Calculated properties

| Formula | Space group | System | Functional | Remark | Result |
|---|---|---|---|---|---|
| OsSi (osmium monosilicide) | Pm-3m, #221 | unsupported 0.44-nm-thick nanosheet with (100) faces, made, 3 atomic layers, Si-terminated on both sides, T = 300 K, transport along [010] | r2SCAN | not checked against measurements | ballistic conductance per unit width G/W 4.56 G₀/nm; specific ballistic conductance Gb/A 0.801 ×10¹⁵ S/m²; ratio of ballistic conductance per cross-sectional area to that of the bulk 1.85; bulk-normalized conductivity (CRTA, same τ as bulk) 0.994 |
| PtAl | P2_13, #198 | unsupported 1.22-nm-thick nanosheet with (100) faces, made, thickness: 10 atomic layers, both terminations: Al/Pt, cut 0.92 Å above the next Al/Pt layer, top-face adsorbate: N (ordered, 4.2 atoms/nm²), T: 300 K, current: in-plane <100> axis of higher conductance | r2SCAN | not checked against measurements; the adsorbed layer is unstable against desorbing as molecules | ballistic conductance per unit width G/W 3.72 G₀/nm; specific ballistic conductance Gb/A 0.236 ×10¹⁵ S/m²; ratio of ballistic conductance per cross-sectional area to that of the bulk 1.17; bulk-normalized conductivity (CRTA, same τ as bulk) 0.931; ballistic conductance ratio G/G_clean (same crystallographic direction) 0.744 |
| Cu3Al | Pmmn, #59 | unsupported 0.63-nm-thick nanosheet with (100) faces, made, 3-layer slab (a shorter than b), T = 300 K, transport along [001] | r2SCAN | not checked against measurements | G_ball/W (ΔEF = -0.2 eV) 8.03 G₀/nm; G_ball/W (ΔEF = -0.1 eV) 8.07 G₀/nm; G_ball/W (ΔEF = +0.1 eV) 7.72 G₀/nm; G_ball/W (ΔEF = +0.2 eV) 7.72 G₀/nm |
| Re (rhenium) | P6_3/mmc, #194 | unsupported 2.9-nm-thick nanosheet with (0001) faces, made, 13-atomic-layer film with current flowing along [1-100] at 300 K | PBEsol on rescaled r2SCAN geometries | not checked against measurements; a lower magnetic state may have been missed | G_ball/W (ΔEF = -0.2 eV) 47.1 G₀/nm; G_ball/W (ΔEF = -0.1 eV) 44.7 G₀/nm; G_ball/W (ΔEF = +0.1 eV) 40.5 G₀/nm; G_ball/W (ΔEF = +0.2 eV) 39.7 G₀/nm |
| Nb (niobium) | Im-3m, #229 | unsupported 1.17-nm-thick nanosheet with (110) faces, made, slab of 5 atomic layers, ordered O adlayer (6.4 atoms/nm²) on the top surface, 300 K, transport along [1-1-1] | RPBE on rescaled r2SCAN geometries | not checked against measurements | ballistic conductance per unit width G/W 15.9 G₀/nm; specific ballistic conductance Gb/A 1.04 ×10¹⁵ S/m²; ratio of ballistic conductance per cross-sectional area to that of the bulk 0.568; bulk-normalized conductivity (CRTA, same τ as bulk) 0.339; ballistic conductance ratio G/G_clean (same crystallographic direction) 0.773 |
| Nb3Al (triniobium aluminide) | Pm-3n, #223 | unsupported 0.46-nm-thick nanosheet with (100) faces, made, 3 atomic layers thick, two Al/Nb-terminated surfaces, T = 300 K, current parallel to the more resistive in-plane <100> axis | r2SCAN | not checked against measurements; magnetic here, unlike the bulk, perhaps spuriously; functionals differ widely on its moments | ballistic conductance per unit width G/W 3.18 G₀/nm; specific ballistic conductance Gb/A 0.541 ×10¹⁵ S/m²; ratio of ballistic conductance per cross-sectional area to that of the bulk 0.561; bulk-normalized conductivity (CRTA, same τ as bulk) 0.741; percentage of ballistic conductance carried by majority-spin electrons 66 % |
| Ru2Si | Pnma, #62 | unsupported 0.7-nm-thick nanosheet with (100) faces, made, slab of 16 atomic planes cleaved to leave Ru 0.18 Å above the underlying Si plane on each face, conduction along [010] at 300 K | PBEsol on rescaled r2SCAN geometries | not checked against measurements; functionals differ widely on its moments | ballistic conductance per unit width G/W 7.14 G₀/nm; specific ballistic conductance Gb/A 0.791 ×10¹⁵ S/m²; ratio of ballistic conductance per cross-sectional area to that of the bulk 1.05; bulk-normalized conductivity (CRTA, same τ as bulk) 0.780 |
| TiSi2 | Cmcm | free-standing 2.93 nm thick (010) film, 21 atomic layers, both faces Si-terminated and cut 1.99 Å above the next Ti layer, 300 K, current along [001] | PBEsol on rescaled r2SCAN geometries | not checked against measurements | ballistic conductance per unit width G/W 16.6 G₀/nm; specific ballistic conductance Gb/A 0.442 ×10¹⁵ S/m²; ratio of ballistic conductance per cross-sectional area to that of the bulk 1.15; bulk-normalized conductivity (CRTA, same τ as bulk) 1.00 |
| Pt2Si (diplatinum silicide) | I4/mmm, #139 | unsupported 3.08-nm-thick nanosheet with (001) faces, made, 21 atomic layers, Si-terminated on both sides, T = 300 K, transport along [010] | r2SCAN | not checked against measurements | G_ball/W (ΔEF = -0.2 eV) 16.0 G₀/nm; G_ball/W (ΔEF = -0.1 eV) 15.0 G₀/nm; G_ball/W (ΔEF = +0.1 eV) 14.8 G₀/nm; G_ball/W (ΔEF = +0.2 eV) 14.3 G₀/nm |
| OsAl | Pm-3m, #221 | unsupported 3.03-nm-thick nanosheet with (111) faces, made, 35 atomic layers, Al-terminated on both sides, T = 300 K, transport along [1-21] | PBEsol on rescaled r2SCAN geometries | not checked against measurements | G_ball/W (ΔEF = -0.2 eV) 36.2 G₀/nm; G_ball/W (ΔEF = -0.1 eV) 36.1 G₀/nm; G_ball/W (ΔEF = +0.1 eV) 30.5 G₀/nm; G_ball/W (ΔEF = +0.2 eV) 29.8 G₀/nm |
| Ta2N (ditantalum nitride) | P-3m1, #164 | unsupported 1.78-nm-thick nanosheet with (10-10) faces, made, 20 atomic planes, both surfaces truncated at the Ta plane 0.89 Å above the next Ta plane, current in the [1-210] direction at 300 K | r2SCAN | not checked against measurements; magnetic here, unlike the bulk, perhaps spuriously; functionals differ widely on its moments | ballistic conductance per unit width G/W 10.8 G₀/nm; specific ballistic conductance Gb/A 0.473 ×10¹⁵ S/m²; ratio of ballistic conductance per cross-sectional area to that of the bulk 0.672; bulk-normalized conductivity (CRTA, same τ as bulk) 0.355; max(Gup, G_down)/G_total in the ballistic limit 50 % |
| Pt2Al3 | P-3m1, #164 | unsupported 0.52-nm-thick nanosheet with (0001) faces, made, slab of 5 atomic planes cleaved to leave Al 0.97 Å above the underlying Pt plane on each face, conduction along [1-100] at 300 K | RPBE on rescaled r2SCAN geometries | not checked against measurements | ballistic conductance per unit width G/W 4.40 G₀/nm; specific ballistic conductance Gb/A 0.648 ×10¹⁵ S/m²; ratio of ballistic conductance per cross-sectional area to that of the bulk 1.36; bulk-normalized conductivity (CRTA, same τ as bulk) 1.17 |
| CoSi | P213 | free-standing 0.62 nm thick (110) film, 12 atomic layers, both faces Si-terminated and cut 0.58 Å above the next Co/Si layer, with 3.7 H atoms/nm² adsorbed in an ordered layer on the top face, 300 K, current along [1-10] | RPBE on rescaled r2SCAN geometries | not checked against measurements; functionals differ widely on its moments | ballistic conductance per unit width G/W 2.00 G₀/nm; specific ballistic conductance Gb/A 0.246 ×10¹⁵ S/m²; ratio of ballistic conductance per cross-sectional area to that of the bulk 3.26; bulk-normalized conductivity (CRTA, same τ as bulk) 3.56; percentage of ballistic conductance carried by majority-spin electrons 77 %; ballistic conductance ratio G/G_clean (same crystallographic direction) 0.722 |
| PdSi (palladium monosilicide) | Pnma, #62 | unsupported 1.12-nm-thick nanosheet with (100) faces, made, slab of 16 atomic planes cleaved to leave Si 0.97 Å above the underlying Pd plane on each face, conduction along [010] at 300 K | PBEsol + non-self-consistent spin-orbit coupling on rescaled r2SCAN geometries | not checked against measurements | ballistic conductance per unit width G/W 6.05 G₀/nm; specific ballistic conductance Gb/A 0.421 ×10¹⁵ S/m²; ratio of ballistic conductance per cross-sectional area to that of the bulk 0.856; bulk-normalized conductivity (CRTA, same τ as bulk) 0.627 |
| Ni2Si (dinickel silicide) | Pnma, #62 | unsupported 1.75-nm-thick nanosheet with (001) faces, made, slab of 30 atomic planes cleaved to leave Ni 0.64 Å above the underlying Si plane on each face, conduction along [100] at 300 K | PBEsol on rescaled r2SCAN geometries | not checked against measurements | G_ball/W (ΔEF = -0.2 eV) 9.65 G₀/nm; G_ball/W (ΔEF = -0.1 eV) 10.4 G₀/nm; G_ball/W (ΔEF = +0.1 eV) 10.6 G₀/nm; G_ball/W (ΔEF = +0.2 eV) 11.5 G₀/nm |
| NbP | I41md | free-standing 0.66 nm thick (112) film, 6 atomic layers, unlike faces with the top one Nb-terminated, with 3.4 O atoms/nm² adsorbed in an ordered layer on the top face, 300 K, current along [11-1] | PBEsol on rescaled r2SCAN geometries | not checked against measurements | ballistic conductance per unit width G/W 2.16 G₀/nm; specific ballistic conductance Gb/A 0.257 ×10¹⁵ S/m²; ratio of ballistic conductance per cross-sectional area to that of the bulk 6.68; bulk-normalized conductivity (CRTA, same τ as bulk) 3.84 |
| HfSi2 (hafnium disilicide) | Cmcm, #63 | unsupported 3.16-nm-thick nanosheet with (010) faces, made, slab of 21 atomic planes cleaved to leave Si 2.10 Å above the underlying Hf plane on each face, conduction along [001] at 300 K | RPBE on rescaled r2SCAN geometries | not checked against measurements | G_ball/W (ΔEF = -0.2 eV) 17.9 G₀/nm; G_ball/W (ΔEF = -0.1 eV) 17.4 G₀/nm; G_ball/W (ΔEF = +0.1 eV) 17.8 G₀/nm; G_ball/W (ΔEF = +0.2 eV) 19.8 G₀/nm |
| Ta2Si (ditantalum silicide) | I4/mcm, #140 | unsupported 0.73-nm-thick nanosheet with (110) faces, made, slab of 7 atomic planes cleaved to leave Ta 0.75 Å above the underlying Si plane on each face, conduction along [001] at 300 K | PBEsol on rescaled r2SCAN geometries | not checked against measurements | ballistic conductance per unit width G/W 5.70 G₀/nm; specific ballistic conductance Gb/A 0.610 ×10¹⁵ S/m²; ratio of ballistic conductance per cross-sectional area to that of the bulk 1.22; bulk-normalized conductivity (CRTA, same τ as bulk) 1.17 |
| CuAl2 (copper dialuminide) | I4/mcm, #140 | unsupported 0.75-nm-thick nanosheet with (101) faces, made, 12-atomic-layer slab, both surfaces Al-terminated, unrelaxed spacing of 0.34 Å to the subsurface Cu layer, ordered F adlayer (4.3 atoms/nm²) on the top surface, T = 300 K, transport along [010] | RPBE on rescaled r2SCAN geometries | not checked against measurements | ballistic conductance per unit width G/W 6.15 G₀/nm; specific ballistic conductance Gb/A 0.624 ×10¹⁵ S/m²; ratio of ballistic conductance per cross-sectional area to that of the bulk 0.662; bulk-normalized conductivity (CRTA, same τ as bulk) 0.330; ballistic conductance ratio G/G_clean (same crystallographic direction) 0.940 |
| TaSi2 (tantalum disilicide) | P6_222, #180 | unsupported 1.75-nm-thick nanosheet with (0001) faces, made, 8-atomic-layer film with current flowing along [10-10] at 300 K | RPBE on rescaled r2SCAN geometries | not checked against measurements | G_ball/W (ΔEF = -0.2 eV) 8.56 G₀/nm; G_ball/W (ΔEF = -0.1 eV) 9.99 G₀/nm; G_ball/W (ΔEF = +0.1 eV) 10.4 G₀/nm; G_ball/W (ΔEF = +0.2 eV) 10.2 G₀/nm |
| Pd2Si (palladium silicide) | P-62m, #189 | unsupported 0.19-nm-thick nanosheet with (0001) faces, made, 1-layer slab, Pd/Si termination on both surfaces, cleavage plane 1.75 Å above the next Pd/Si plane, 300 K, transport along [11-20] | PBEsol + non-self-consistent spin-orbit coupling on rescaled r2SCAN geometries | not checked against measurements | G_ball/W (ΔEF = +0.1 eV) 3.81 G₀/nm |
| Mo3Si (trimolybdenum silicide) | Pm-3n, #223 | unsupported 1.41-nm-thick nanosheet with (100) faces, made, 11-atomic-layer slab, Mo/Si termination on both surfaces, T = 300 K, transport along the higher-conductivity in-plane <100> direction | PBEsol on rescaled r2SCAN geometries | not checked against measurements | ballistic conductance per unit width G/W 13.1 G₀/nm; specific ballistic conductance Gb/A 0.728 ×10¹⁵ S/m²; ratio of ballistic conductance per cross-sectional area to that of the bulk 0.898; bulk-normalized conductivity (CRTA, same τ as bulk) 0.546 |
| TaN | P-6m2 | free-standing 1.3 nm thick (0001) film, 9 atomic layers, both faces Ta-terminated, with 6.7 Cl atoms/nm² adsorbed in an ordered layer on the top face, 300 K, current along [1-100] | PBEsol on rescaled r2SCAN geometries | not checked against measurements; a slightly lower magnetic state may exist; the adsorbed atoms are so close that they probably repel and overlap | ballistic conductance per unit width G/W 4.77 G₀/nm; specific ballistic conductance Gb/A 0.286 ×10¹⁵ S/m²; ratio of ballistic conductance per cross-sectional area to that of the bulk 6.17; bulk-normalized conductivity (CRTA, same τ as bulk) 5.32 |
| TaC (tantalum carbide) | Fm-3m, #225 | unsupported 1.93-nm-thick nanosheet with (111) faces, made, 15 atomic layers, Ta-terminated on both sides, T = 300 K, transport along [10-1] | r2SCAN | not checked against measurements | ballistic conductance per unit width G/W 13.3 G₀/nm; specific ballistic conductance Gb/A 0.534 ×10¹⁵ S/m²; ratio of ballistic conductance per cross-sectional area to that of the bulk 0.497; bulk-normalized conductivity (CRTA, same τ as bulk) 0.251 |